First-principles data

crystal, space group, system, method, remark, result
BaZn2Al, R-3m, -, PBEsol, -, lowest zone-center optical phonon frequency (negative if imaginary) 78.59 1/cm
BeZn2SeTe2, P3m1, "(11-20) surface, 8.2 Å film", r2SCAN+SOC, doubtful: it includes the strain energy of another functional's geometry, surface energy σ 0.3 J/m2
Ti2RuZn, P4/mmm, "H(i)^{0}, 32-atom supercell, referenced to the pure elements", r2SCAN, -, E_f 0.2 eV
Zr6CuAs2, P-62m, -, optPBE-vdW, -, density of states within about 0.2 eV of the Fermi energy 0.963 states/eV per atom
MgRh2Si, Cmcm, "v(Rh)^{0}, 24-atom supercell, referenced to the pure elements", rev-vdW-DF2, doubtful: it includes the strain energy of another functional's geometry, E_f 1.8 eV
alpha-K3NiO2, -, "Ni(i)^{0}, 24-atom supercell, referenced to the pure elements", r2SCAN, -, E_f 1.8 eV
CaMnGe2O7, C2, "Mn(Ge)^{0}, 33-atom supercell", r2SCAN+rVV10, -, calculated maximum gap around the Fermi energy 0.915 eV; calculated gap between the highest occupied and lowest unoccupied levels 0.915 eV
TaNi2Ge3, P4/mmm, -, SevenNet-l3i5 (machine-learned potential), doubtful: it relaxed to a cell whose proportions differ from the given one's by over 8%, cell volume per atom 14 Å3/atom
NbMo4, Fmmm, -, PET-MAD-S 1.6 (machine-learned potential), -, formation enthalpy 0.0 eV atom⁻¹
MnPt3O8, -, "Sb(Pt) in a sheet, substitution level 1/9", PBEsol, -, total magnetization of the cell 8 μ_B; largest local spin magnetic moment μ_spin 2.485 μ_B
Fe5B2Si, Fmmm, "Pb(Fe) (4-fold site), substitution level 1/20", PBEsol, -, density of states within about 0.4 eV of the Fermi energy 0.912 states/eV per atom; spin polarization near the Fermi level -38.34 %; total magnetization of the cell 28.95 μ_B; largest local spin magnetic moment μ_spin 2.113 μ_B
Cu2GeSeS2, Cc, -, SevenNet-0+D3(BJ) (machine-learned potential), -, transverse elastic wave velocity in the polycrystal 1.859 km/s; Θ_D (elastic) 234.6 K